Computed values

Compound; System; Method; Remark; Energy relative to AbA Bc stacking [meV per unit cell]; Interlayer spacing between the facing atomic planes [Å]
bilayer of boron phosphide on WSSe (Se-W-S from the bottom) midway between AbA Bc and AbA Ca stacking; anion positions in capital letters, lowest plane first, strained to remove the lattice mismatch; optB86b-vdW; "not checked against measurements; sensitive to the choice of valence shells"; 26.73; 3.453